DFT results

Within r²SCAN, Mn7F16 in C2/m, no. 12 (remark: the magnetic order is undecided) is found to have a magnetic moment of 1.00 Bohr magnetons per atom. MgAl2SiN4 in I-42m, no. 121 was studied in r2SCAN+rVV10, where its magnetic moment equals 0.00 Bohr magnetons per atom.